Simulation summary

1. Na2Y2O(BO3)2 (P21/c): DFT (r2SCAN) nearest neighbours (B–O) 1.35 Å, nearest neighbours (Y–O) 2.24 Å, nearest neighbours (Na–O) 2.31 Å